DFT results

Q: What does r²SCAN+rVV10 give for an isolated slab with 6 metal-atom layers built from bulk ferroelectric Pca21 Hf<sub>0.5</sub>Zr<sub>0.5</sub>O<sub>2</sub> in the (001) orientation (polar c axis, alternate Hf and Zr layers, 1 × 2 in-plane cell, OH⁻/H⁺ passivation (2 of each, OH⁻ on the positive face, H⁺ on the negative face), 2 Dy-for-Hf substitution and 1 O vacancy per 53 Å² cell, dopants in the middle of the film) (remark: not checked against measurements; includes the doped film's leaving its phase; includes a move of the O vacancy to the surface)?
A: The average effective coordination number (ECN) of dysprosium atoms is 6.35, the mean dysprosium bond length ⟨d⟩ is 2.261 angstrom, the mean Dy Bader charge is 2.11 e, the minimum Dy–Dy separation is 3.76 angstrom, the d<sub>min</sub>(Dy–V_O) is 7.71 angstrom and the average bond vector change in regions remote from the dopants is 0.51 angstrom.